{"formula": "lanthanum platinum aluminum germanide (LaPtAl4Ge2)", "sg": "R-3m, #166", "xc": "r2SCAN meta-GGA", "mean ε2 over 800–2500 nm (interband only, no Drude term)": 18}
{"formula": "calcium thallium lead nitride (Ca7Tl2PbN2)", "sg": "Cmmm, #65", "xc": "r2SCAN meta-GGA", "mean ε2 over 800–2500 nm (interband only, no Drude term)": 5.7}